Compound  Symmetry  System  Functional  Remark  Result
Na2TeO3(100) surface  P21/c  top layer O, then Na2TeO  DFT (r2SCAN)  -  outward relaxation of surface O atoms relative to the slab center -0.06 Å
2H-CuScO2  -  Cu-site Mg  r2SCAN with HSE06 band edges  further charges may be stable  zero-phonon transition energy for hole capture by the q = -1 defect 2.53 eV; relaxation energy for hole capture in charge state -1 0.83 eV; mean energy of the phonons coupled to hole capture by a centre of charge -1 49 meV; crossing-point barrier for nonradiative multiphonon hole capture by the center in charge state -1 0.88 eV; peak photon energy emitted if hole capture by the -1 charge state is radiative 1.71 eV; PL band width W(300 K) for hole capture by the -1 state 0.55 eV
half-Heusler TaRhSn(331) surface  -  top layer Sn, then Rh, from the bulk band edges  DFT (r2SCAN)  -  E_vac − E_VBM 4.88 eV
SnTe2Se  Cmcm  -  r2SCAN+rVV10  -  energy cost of exfoliation per unit area (ΔE_exf) 22.4 meV/Å^2; E_exfoliation 49 meV atom⁻¹; single-layer electronic density of states at the Fermi energy 0.29 per eV per atom; energy overlap between the valence and conduction bands of a single layer 0.58 eV; monolayer work function 5.04 eV
ordered Hf0.75Ti0.25O2(112) surface  I-42m  top layer 2 O, then O, from the bulk band edges  DFT (r2SCAN)  -  electron affinity χ 3.84 eV
3R-AgRhO2  -  vacant Ag site  r2SCAN with HSE06 band edges  further charges may be stable  unpaired electron number in the q = 0 state 1; unpaired electron number in the q = -1 state 0.00
Fe2Ga3(0001) surface  P-3m1  top layer Ga, then Fe  DFT (r2SCAN)  -  γ_surf 1.53 J/m2
Sc2CF2  P-3m1  F-on-C antisite  r2SCAN+rVV10 with HSE06 band edges  further charges may be stable  unpaired electron number in the q = +3 state 0.00; unpaired electron number in the q = +2 state 1